Calculated properties

CoCuSb in P4/nmm, tetragonal; r²SCAN; ρ × λ (worst axis) 24.8 ×10⁻¹⁶ Ω m²; transport spin polarisation 80 %
Ca2Pd3AgAl4 in P-4m2; r²SCAN; ρ × λ (worst axis) 19.9 ×10⁻¹⁶ Ω m²
Cu₂P₃O₁₀ in P2₁/m, monoclinic; r²SCAN; ρ × λ (worst axis) 691 ×10⁻¹⁶ Ω m²; transport spin polarisation -100 %
La3NiPt in C2/m; r²SCAN; ρ × λ (worst axis) 29.5 ×10⁻¹⁶ Ω m²; transport spin polarisation 5 %
TaMnIrZn in I-4m2; r²SCAN; ρ × λ (worst axis) 329 ×10⁻¹⁶ Ω m²
MnNi₅Rh₂ in Pbam, orthorhombic; r²SCAN; ρ × λ (worst axis) 12.3 ×10⁻¹⁶ Ω m²; transport spin polarisation 54 %
IrGe₄ in Ccce, orthorhombic; r²SCAN; ρ × λ (worst axis) 45.0 ×10⁻¹⁶ Ω m²
MnNi₁₅Zn₄ in P4/mmm, tetragonal; r²SCAN; ρ × λ (worst axis) 17.0 ×10⁻¹⁶ Ω m²; transport spin polarisation 31 %
YRuCu in Cmcm, orthorhombic; r²SCAN; ρ × λ (worst axis) 16.2 ×10⁻¹⁶ Ω m²
Bi₄InS₇ in Cm, monoclinic; r2SCAN+rVV10; ρ × λ (worst axis) 66.7 ×10⁻¹⁶ Ω m²
YHfIn in P4/nmm, tetragonal; r²SCAN; ρ × λ (worst axis) 176 ×10⁻¹⁶ Ω m²
BaCoGe in Cmme; r2SCAN+rVV10; ρ × λ (worst axis) 88.6 ×10⁻¹⁶ Ω m²
ScMg2Hf in P4mm; r²SCAN; ρ × λ (worst axis) 74.9 ×10⁻¹⁶ Ω m²
SrIr₂ in P6₃/mmc, hexagonal; r²SCAN; ρ × λ (worst axis) 13.1 ×10⁻¹⁶ Ω m²
Mg₅In₄Sn₂ in Pbam, orthorhombic; r²SCAN; ρ × λ (worst axis) 16.9 ×10⁻¹⁶ Ω m²
HfPtSi₂ in Cmcm, orthorhombic; r²SCAN; ρ × λ (worst axis) 49.4 ×10⁻¹⁶ Ω m²